{"compound": "fluorinated monoclinic HfO2(-111), with 18.3 F per nm²", "system": "one impact of a neutral 25 eV Br atom, incident along the normal, on a line that passes 1.14 Å from F 1.0 Å above the top and 1.30 Å from Hf 0.5 Å below the top, slab at 0 K, depths below the host's highest atom, negative above it", "method": "r²SCAN molecular dynamics", "remark": "one trajectory, not a mean", "projectile depth d(t = 1.2 fs) [Å]": -4.19, "projectile depth d(t = 9.3 fs) [Å]": -3.56, "projectile depth d(t = 17.4 fs) [Å]": -2.93, "projectile depth d(t = 25.6 fs) [Å]": -2.30, "projectile depth d(t = 34.7 fs) [Å]": -1.68, "projectile depth d(t = 45.1 fs) [Å]": -1.07}
{"compound": "Si(111) fully capped with H on top Si sites, 5.2 nm⁻² of which have been exchanged for Cl", "system": "one impact of a neutral 50 eV Ar atom, normal incidence, aimed 0.1 Å from the highest Si atom, on a line passing 0.10 Å from an H 1.5 Å above the top and 0.10 Å from an Si at the top, slab at 0 K, depths below the host's highest atom, negative above it", "method": "r²SCAN molecular dynamics", "remark": "one trajectory, not a mean", "projectile depth d(t = 0.8 fs) [Å]": -4.44, "projectile depth d(t = 5 fs) [Å]": -3.79, "projectile depth d(t = 9.2 fs) [Å]": -3.15, "projectile depth d(t = 13.4 fs) [Å]": -2.51, "projectile depth d(t = 17.3 fs) [Å]": -1.98, "projectile depth d(t = 18.2 fs) [Å]": -1.86}
{"compound": "rearranged amorphous Si3N4 with NH2 and NH groups", "system": "one impact of a neutral 25 eV H atom, perpendicular impact, aimed 1.12 Å laterally from a N atom 4.2 Å beneath the top and 0.41 Å from a Si atom 5.2 Å beneath the top, 0 K slab, at the instant of greatest force on the projectile", "method": "r²SCAN molecular dynamics", "remark": "the slab is thin for this impact; one trajectory, not a mean; a learned potential made the glass", "vertical distance of the projectile below the host's top atom (negative above it) [Å]": 4.64}
{"compound": "pristine TiN(100)", "system": "one impact of a neutral 25 eV Cl atom, normal impact, line of incidence missing the top N by 1.08 Å and the Ti 0.2 Å below the top by 1.12 Å, substrate at 0 K, z measured downward from the highest host atom, z < 0 above", "method": "r²SCAN molecular dynamics", "remark": "one trajectory, not a mean", "projectile depth d(t = 0.7 fs) [Å]": -3.21, "projectile depth d(t = 5.8 fs) [Å]": -2.58, "projectile depth d(t = 10.9 fs) [Å]": -1.95, "projectile depth d(t = 16.3 fs) [Å]": -1.33, "projectile depth d(t = 21 fs) [Å]": -0.89, "projectile depth d(t = 24.9 fs) [Å]": -0.66}